{"compound": "clean monoclinic HfO2(001) surface", "system": "surface Hf atom (bonded to 4 O, and to O of the adsorbate; 0.9 Å below the adsorbate-free surface's top heavy atom) beside reacted Si(OEt)4 (split into C6H15O3Si (on Hf and O) and C2H5O (on Hf)), coverage 0.95 per nm²", "method": "r²SCAN ΔSCF on r²SCAN+rVV10 geometries", "remark": "its lab check passed, but had no case like this; the surface is metastable, as it has a lower form; its calibration, in a metal, may not carry over; other products may be lower; less sure for a transition metal in a compound", "Hf 4f7/2 core-level binding energy (CLBE, from the surface's pre-adsorption vacuum level, aligned to one measured peak) [eV]": 22.32}